Computed values

a-InGaZnO4 (cooled at 270 K/ps) with interstitial H, q = +1, hydroxyl site: O coordinated by Zn (2.03 Å), Zn (2.07 Å), In (2.33 Å), next O 2.63 Å away from H by r2SCAN (remark: a learned potential made the glass; this method's wavenumbers just missed their lab check) -> harmonic O–H stretch wavenumber 3752 cm-1, O–H bond distance 0.965 Å, q_Bader(H) 0.57 e